DFT results

Within r2SCAN on HSE06 geometries, the Sc(Si)–Mg(Si) center in 4H-SiC (space group P63mc) (4H polytype, charge -1, spin 1, on the hexagonal site of Si and the quasi-cubic site of Si, about C1 symmetry, nucleus: Si with 4 C at 1.80 to 1.89 Å, 1.8 Å from the atom with the most spin) (remark: the ground state is unsure; the isotropic part lacks core polarization) is found to have an isotropic ²⁹Si hyperfine parameter A_iso of 13.4 MHz and an anisotropic HF interaction constant b for ²⁹Si (defined by A∥ = a + 2b) of 0.24 MHz. Within HSE, the O(N)–N(O) center in Si2N2O (space group Cmc21) (charge -1, spin 1/2, about C1 symmetry, nucleus: Si with 1 O at 1.61 Å and 2 N at 1.75 Å, with the most spin) (remark: this charge is never the stable one; the isotropic part lacks core polarization) is found to have an isotropic ²⁹Si hyperfine parameter A_iso of -955 MHz and an anisotropic HF interaction constant b for ²⁹Si (defined by A∥ = a + 2b) of -60.0 MHz. The S(Si)–S(Si) center in diamond cubic Si (space group Fd-3m) (charge +1, spin 1/2, about D3d symmetry, nucleus: Si with 4 Si at 2.35 to 2.37 Å, 2.36 Å from the atom with the most spin, mean of 12 alike) was studied in r2SCAN on HSE06 geometries (remark: probably depends on the cell's size; sensitive to the k-mesh; the isotropic part lacks core polarization), where its isotropic ²⁹Si hyperfine parameter A_iso equals 3.77 MHz and its anisotropic HF interaction constant b for ²⁹Si (defined by A∥ = a + 2b) equals -0.41 MHz. Within PBEsol on HSE06 geometries, the Hf(Si)–Hf(Si) center in β-Si3N4 (charge -1, spin 1/2, about C1 symmetry, nucleus: Si with 4 N at 1.68 to 1.74 Å, 3.24 Å from the atom with the most spin) (remark: the isotropic part lacks core polarization) is found to have an isotropic ²⁹Si hyperfine parameter A_iso of -8.09 MHz and an anisotropic HF interaction constant b for ²⁹Si (defined by A∥ = a + 2b) of -0.61 MHz.